Simulation summary

formula; system; method; remark; result
amorphous Ga-Zn-O with Ga:Zn = 5:1; Ga atom (bonded to 4 O at 1.81 to 1.86 Å) (the highest in coupling of 3 such), sample 8, generated by quenching, no defect introduced; LAK on r²SCAN geometries; "such values missed their lab check; a learned potential made the glass"; ⁷¹Ga quadrupolar coupling constant C_Q 10.6 MHz
In-Ga-Zn oxide (amorphous, 1:4:1 metal atomic ratio); "Ga atom (bonded to 4 O; 3.84 Å from the defect) at an O vacancy holding two H (charge +2; as one H on metal and a hydroxyl; the missing O was bonded to 1 In, 1 Ga and 1 Zn; nearest metals Ga at 2.0 Å, In at 2.2 Å, Zn at 2.2 Å, Ga at 3.2 Å and Ga at 3.8 Å)"; LAK on r²SCAN geometries; "such values missed their lab check; a learned potential made the glass"; ⁷¹Ga quadrupolar coupling constant C_Q 9.7 MHz
amorphous Ga-Zn oxide (Ga:Zn = 1:1); "Ga atom (bonded to 4 O; 3.52 Å from the defect) at an O vacancy (charge +2; the missing O was bonded to 2 Ga and 1 Zn; nearest metals Zn at 2.5 Å, Ga at 2.9 Å, Ga at 2.9 Å, Zn at 2.9 Å and Ga at 3.1 Å)"; HSE06 on r²SCAN geometries; "such values missed their lab check; a learned potential made the glass; includes a lasting rearrangement of the glass"; ⁷¹Ga quadrupolar coupling constant C_Q 24.7 MHz
amorphous-phase Ga2O3; Ga atom (bonded to 5 O at 1.88 to 2.02 Å), sample 6, generated by quenching, no defect introduced; LAK on r²SCAN geometries; "such values missed their lab check; a learned potential made the glass; the sign means little, as η is near 1"; ⁷¹Ga quadrupolar coupling constant C_Q -12.1 MHz
In-Ga-Zn oxide (amorphous, 3:2:1 metal atomic ratio); Ga atom (bonded to 5 O at 1.87 to 2.11 Å), sample 7, generated by quenching, no defect introduced; LAK on r²SCAN geometries; "such values missed their lab check; a learned potential made the glass"; ⁷¹Ga quadrupolar coupling constant C_Q -10.9 MHz
amorphous In-Ga oxide (In:Ga = 1:1); "Ga atom (bonded to 4 O; 2.84 Å from the defect) at interstitial H (charge -1; as H on metal; nearest metals In at 1.7 Å, Ga at 2.7 Å, In at 2.8 Å, Ga at 2.8 Å and Ga at 3.4 Å)"; HSE06 on r²SCAN geometries; "such values missed their lab check; a learned potential made the glass; usually not the lowest form at this charge"; ⁷¹Ga quadrupolar coupling constant C_Q -13.2 MHz
amorphous In-Ga-O with In:Ga = 2:1; Ga atom (bonded to 5 O at 1.82 to 2.19 Å), sample 3, generated by quenching, no defect introduced; r²SCAN with semicore states; "such values missed their lab check; a learned potential made the glass"; ⁷¹Ga quadrupolar coupling constant C_Q -28.9 MHz
amorphous In-Ga oxide (In:Ga = 1:5); Ga atom (bonded to 4 O at 1.81 to 1.90 Å), defect-free, quenched sample 7; r²SCAN with semicore states; "such values missed their lab check; a learned potential made the glass"; ⁷¹Ga quadrupolar coupling constant C_Q 16.5 MHz
In-Ga-Zn oxide (amorphous, 1:2:1 metal atomic ratio); "Ga atom (bonded to 4 O; 2.40 Å from the defect) at an O vacancy holding two H (charge +2; as one H on metal and a hydroxyl; the missing O was bonded to 1 In, 1 Ga and 1 Zn; nearest metals Zn at 1.9 Å, Ga at 2.1 Å, In at 2.9 Å, Ga at 3.3 Å and Ga at 3.3 Å)"; LAK on r²SCAN geometries; "such values missed their lab check; a learned potential made the glass"; ⁷¹Ga quadrupolar coupling constant C_Q 29.1 MHz
amorphous In-Ga-O with In:Ga = 1:2; "Ga atom (bonded to 5 O; 3.61 Å from the defect) at an O vacancy holding two H (charge 0; as two H on metals; the missing O was bonded to 2 In and 1 Ga; nearest metals Ga at 1.9 Å, Ga at 2.7 Å, In at 2.9 Å, Ga at 3.2 Å and In at 3.3 Å)"; LAK on r²SCAN geometries; "such values missed their lab check; a learned potential made the glass"; ⁷¹Ga quadrupolar coupling constant C_Q 23.1 MHz
In-Ga-Zn oxide (amorphous, 2:3:1 metal atomic ratio); "Ga atom (bonded to 4 O; 3.88 Å from the defect) at an O vacancy with one H 2.6 Å away (charge -1; as H on metal; the missing O was bonded to 3 In; the metals nearest to the vacant site are In at 1.5 Å, In at 2.0 Å, In at 2.3 Å, Ga at 3.1 Å and Zn at 3.2 Å)"; LAK on r²SCAN geometries; "such values missed their lab check; a learned potential made the glass; metals trap two of the electrons, and in HSE06 such forms are almost never as stable as charge +1"; ⁷¹Ga quadrupolar coupling constant C_Q 16.2 MHz
amorphous Ga-Zn oxide (Ga:Zn = 2:1); "Ga atom (bonded to 4 O; 2.90 Å from the defect) at interstitial H (charge +1; as a hydroxyl; nearest metals Zn at 2.4 Å, Ga at 2.5 Å, Ga at 2.8 Å, Ga at 2.8 Å and Ga at 2.9 Å)"; LAK on r²SCAN geometries; "such values missed their lab check; a learned potential made the glass; includes a lasting rearrangement of the glass"; ⁷¹Ga quadrupolar coupling constant C_Q 16.1 MHz
amorphous In-Ga-Zn oxide (In:Ga:Zn = 3:1:1); "Ga atom (bonded to 5 O; 3.29 Å from the defect) at interstitial H (charge -1; as H on metal; nearest metals In at 1.9 Å, In at 1.9 Å, Ga at 3.2 Å, Ga at 3.3 Å and Ga at 3.3 Å)"; LAK on r²SCAN geometries; "such values missed their lab check; a learned potential made the glass; usually not the lowest form at this charge"; ⁷¹Ga quadrupolar coupling constant C_Q -20.1 MHz
amorphous In-Ga-Zn oxide (In:Ga:Zn = 3:1:2); "Ga atom (bonded to 4 O; 3.39 Å from the defect) at an O vacancy holding two H (charge 0; as two H on metals; the missing O was bonded to 4 In; nearest metals In at 2.1 Å, In at 2.2 Å, In at 2.5 Å, In at 2.5 Å and Ga at 3.6 Å)"; LAK on r²SCAN geometries; "such values missed their lab check; a learned potential made the glass"; ⁷¹Ga quadrupolar coupling constant C_Q 9.3 MHz
amorphous In-Ga-Zn oxide (In:Ga:Zn = 2:1:3); Ga atom (bonded to 4 O at 1.83 to 1.91 Å), defect-free, quenched sample 3; r²SCAN with semicore states; "such values missed their lab check; a learned potential made the glass"; ⁷¹Ga quadrupolar coupling constant C_Q 12.1 MHz
amorphous In-Ga-Zn oxide (In:Ga:Zn = 2:1:2); "Ga atom (bonded to 5 O; 3.34 Å from the defect) at interstitial H (charge -1; as H on metal; nearest metals Zn at 1.6 Å, Ga at 1.8 Å, In at 2.8 Å, In at 3.1 Å and In at 3.3 Å)"; r²SCAN; "such values missed their lab check; a learned potential made the glass; usually not the lowest form at this charge"; "⁷¹Ga quadrupolar coupling constant C_Q -16.3 MHz; quadrupolar asymmetry 0.25"